First-principles data

## Ir(C2H4)/Ir(100)
rev-vdW-DF2 results
shortest Ir(adsorbate)–Ir(surface) bond length: 2.52 Å
longest Ir–C bond in the adsorbed species: 2.16 Å
C–H bond length in the adsorbate: 1.09 Å
d_C–C of the adsorbed species: 1.43 Å